Computed values

Q: What does RPBE//r²SCAN+rVV10 give for the reaction Mn(NMe2)* + Cl* → Mn vacancy + MnCl(NMe2)(g) at a top Mn atom (originally bonded to 5 Cl) on (101̄4) MnCl₂ surface (1.58 nm^2 surface supercell) (remark: not checked against measurements)?
A: The ΔE_des of the etch product is 1.06 eV.

Task: estimate the RPBE//r²SCAN+rVV10 result for the reaction Hf(hfac)3* + F* → Hf vacancy + HfF(hfac)3(g) at a top Hf atom (originally bonded to 6 F; already out on the surface, 6.3 Å from its lattice site) on fluorinated m-HfO₂(1̄11), F areal density 18.3 × 10¹⁴ cm⁻² (with surface reconstruction, 1.31 nm² surface cell) (remark: not checked against measurements; crowded by its periodic images; the surface has many rebuilt forms, and lower ones may exist; the surface is metastable, as it has a lower form).
Answer: ΔE_des of the etch product -1.53 eV

Q: What does rev-vdW-DF2//r²SCAN+rVV10 give for the reaction La(Me2amd)* + 2 Cl* → La vacancy + LaCl2(Me2amd)(g) (Me2amd = N,N'-dimethylacetamidinate) at a top La atom (originally bonded to 8 Cl) on (101̄0) LaCl₃ surface (1.96 nm^2 surface supercell) (remark: not checked against measurements)?
A: The ΔE_des of the etch product is 4.14 eV.

Task: estimate the r²SCAN+rVV10 result for the reaction GaBr* + 2 F* → GaF2Br(g) at the added Ga atom (originally bonded to 6 F) on GaF₃(011̄2) surface with one added formula unit of GaF₃ (2.01 nm^2 surface supercell) (remark: not checked against measurements).
Answer: ΔE_des of the etch product 2.86 eV

Q: What does r²SCAN+rVV10 give for the reaction Sr(py)2* + 2 F* → Sr vacancy + SrF2(py)2(g) (py = pyridine) at a top Sr atom (originally bonded to 7 F) on (111) SrF₂ surface (1.29 nm^2 surface supercell) (remark: not checked against measurements; a state may be metastable; crowded by its periodic images)?
A: The ΔE_des of the etch product is 5.97 eV.

Task: estimate the RPBE//r²SCAN+rVV10 result for the reaction Al(PEt3)* + 3 F* → AlF3(PEt3)(g) at the added Al atom (originally bonded to 5 F) on α-AlF₃(011̄2) with an added AlF₃ monomer (1.92 nm^2 surface supercell) (remark: not checked against measurements; a state may be metastable).
Answer: ΔE_des of the etch product 0.72 eV

Q: What does r²SCAN+rVV10 give for the reaction Sc(HCOO)3* → Sc vacancy + Sc(HCOO)3(g) at a top Sc atom (originally bonded to 6 F) on ScF₃(100) surface at a six-coordinate site (1.62 nm^2 surface supercell) (remark: not checked against measurements; a state may be metastable; includes a rearrangement of the surface; the vacancy's form may be peculiar to r2SCAN+rVV10)?
A: The ΔE_des of the etch product is 5.02 eV.

Task: estimate the HSE06-D3(BJ)//r²SCAN+rVV10 result for the reaction Cu(OCH3)* → Cu vacancy + Cu(OCH3)(g) at a top Cu atom (originally bonded to 3 Cl) on CuCl(110) (1.60 nm² cell) (remark: not checked against measurements; the whole slab distorted, so it may not be the real surface).
Answer: ΔE_des of the etch product 3.18 eV

Task: estimate the rev-vdW-DF2//r²SCAN+rVV10 result for the reaction Sn(en)* + 4 F* → Sn vacancy + SnF4(en)(g) (en = ethylenediamine) at a top Sn atom (originally bonded to 6 F) on (001) SnF₄ surface (1.65 nm^2 surface supercell) (remark: not checked against measurements).
Answer: ΔE_des of the etch product 3.83 eV